Computed values

We ran HSE06 hybrid DFT on monoclinic Zn$_2$Si$_2$As$_3$P in C2, #5 and found that its theoretical E$_g$ (direct) is 1.78 eV and its theoretical electronic band gap E$_g$ with SOC included is 1.73 eV.
When orthorhombic NaBiHf$_2$O$_6$ in Pmn2$_1$, #31 is calculated with HSE06 hybrid DFT, the theoretical E$_g$ (direct) is 4.62 eV, the density is 8.78 g/cm3 and the decomposition energy (negative if stable) is 32 meV/atom.
When orthorhombic AlHS in Pnnm, #58 is calculated with HSE06 hybrid DFT, the theoretical E$_g$ (direct) is 4.40 eV.
We ran HSE06 hybrid DFT on monoclinic Sr$_3$B$_2$S$_6$ in C2/c, #15 and found that its theoretical E$_g$ (direct) is 3.35 eV and its theoretical electronic band gap E$_g$ with SOC included is 3.30 eV.